At the PBEsol on HSE06 geometries level, a Hf–Mg defect pair (Hf(Zr)–Mg(Zr)) in baddeleyite (zirconium oxide) (charge -1, spin 1/2, about C1 symmetry, nucleus: O with 3 Zr at 2.03 to 2.18 Å, 2.87 Å from the atom with the most spin) (remark: this charge is never the stable one) shows an isotropic ¹⁷O hyperfine constant A_iso of -3.22 MHz, an A_dip(¹⁷O) (A∥ = A_iso + 2A_dip) of -8.13 MHz, a quadrupolar coupling constant χ of oxygen-17 of -1.08 MHz and a spin-up minus spin-down electron count in the atom's Voronoi cell of 0.051 electrons.